Computed values

r2SCAN meta-GGA predicts that Li4Hg in I4/m, tetragonal has a states at the Fermi level per eV per atom of its element (Hg 5d) of 0.011.
r2SCAN meta-GGA predicts that MgNb3Co8 in P3m1, trigonal has a states at the Fermi level per eV per atom of its element (Nb 4d) of 0.88 and a states at the Fermi level per eV per atom of its element (Co 3d) of 1.03.